DFT results

With rVV10, we obtain for an isolated sheet of Eu$_{3}$Bi$_{2}$S$_{4}$F$_{4}$ [I4/mmm] (thickness 1 layer) a work function of 3.38 eV.

With PET-OMAD-S (machine-learned potential), we obtain for YAuAgAl [F-43m] a shear modulus (Hill average) of 7.81 GPa, a Young's modulus (Hill average) of 22.82 GPa, an elastic constant C11 of 112.7 GPa, an elastic constant C12 of 87.23 GPa, an elastic constant C44 of 5.57 GPa and a Poisson's ratio (Hill average) of 0.460.

With PET-OMat-S (machine-learned potential), we obtain for a (11-20)-oriented surface of Li$_{2}$UN$_{2}$ [P-3m1] (d$_{slab}$ = 3.4 Å) a surface energy of 0.80 J/m2.

With DFT-LDA, we obtain for a (1 1 0)-oriented surface of TaCu$_{2}$Al [P4mm] (d$_{slab}$ = 9.9 Å) a density of states within about 0.2 eV of the Fermi level of 0.540 states/eV per atom.

With HISS+SOC, we obtain for a (1 1 0)-oriented surface of bismuth fluoride (BiF$_{3}$) [Cmcm] (d$_{slab}$ = 13.7 Å) an electron affinity of 2.89 eV.

With DFT-LDA, we obtain for ordered In$_{0.625}$Ga$_{0.375}$Se [Pm] (remark: doubtful: it includes the strain energy of another functional's geometry) a formation energy of -0.48 eV/atom.

Calculations on a boron dopant on a carbon site (BC) in Si$_{5}$C [P-4m2] (substituted fraction x = 1/8) with HISS yield a density of states within about 0.4 eV of the Fermi level of 0.066 states/eV per atom.

With r2SCAN meta-GGA, we obtain for a sulfur dopant on a nitrogen site (SN) in LaHfNO$_{2}$ [I2$_{1}$2$_{1}$2$_{1}$] (substituted fraction x = 1/6) a lattice constant a of 5.918 Å, a lattice constant b of 6.018 Å, a lattice constant c of 8.088 Å, a mean distance from the doped site to its 2 nearest neighbours of 2.464 Å and a change in volume per atom of 3.446 %.

Calculations on an indium dopant on a magnesium site (InMg) in Ca$_{2}$MgZn$_{4}$Ge$_{3}$ [P-4m2] (substituted fraction x = 1/4) with HSE06 hybrid DFT yield a density of states within about 0.4 eV of the Fermi level of 0.169 states/eV per atom.

With SG4, we obtain for Ni$_{10}$Si$_{2}$Se$_{3}$S [Amm2] (remark: doubtful: it includes the strain energy of another functional's geometry) an energy of mixing from Ni5SiSe2 and Ni5SiS2 in the I4/mmm structure of -0.680 meV/atom.

With r2SCAN meta-GGA, we obtain for the neutral scandium vacancy (VSc) (7-fold site) in Sc$_{2}$SiS [Cmcm] (32-atom supercell) a density of states within about 0.4 eV of the Fermi level of 0.464 states/eV per atom.

With optB88-vdW, we obtain for the (001) surface of β-LiSn [I41/amd] (10.7 Å film) a surface energy of 0.70 J/m2.

With DFT (PBEsol), we obtain for a bismuth dopant on a tin site (BiSn) in Cs$_{2}$Au$_{2}$SnS$_{4}$ [C2/c] (substituted fraction x = 1/4) (remark: doubtful: the moment doesn't fit the electron count, so bands are partly filled on this k-mesh) a net spin moment of the cell of 0.883 μB and a largest spin moment on one atom of 0.121 μB.

With r2SCAN meta-GGA, we obtain for Sb substituting for Ge (9-fold site) in FeCo2Ge2 [Pmma] (12.5% Sb) a lattice constant a of 5.016 Å, a lattice constant b of 3.800 Å, a lattice constant c of 6.839 Å, a mean distance from the doped site to its 9 nearest neighbours of 2.621 Å and a change in volume per atom of 2.968 %.

With HSE06 hybrid DFT, we obtain for a (1 0 0)-oriented surface of K$_{2}$NaNbO$_{4}$ [I-4] (d$_{slab}$ = 11.4 Å) a calculated smallest direct gap of 4.646 eV.

With HSE06 hybrid DFT, we obtain for the (11-20) surface of NiCuSn2 [P-3m1] (8.0 Å film) a calculated band gap of 0.00 eV.